DFT results

In experiments on YNi2B2C (I4/mmm), a = 3.533 Å (298 K). According to HSEsol, yttrium nickel borocarbide in I4/mmm, no. 139 has a cell parameter a of 3.519 Å and a c of 10.092 Å.

According to B3LYP, Mn$_7$SiO$_{12}$ in I4$_1$/acd, no. 142 has a theoretical energy gap of 2.08 eV.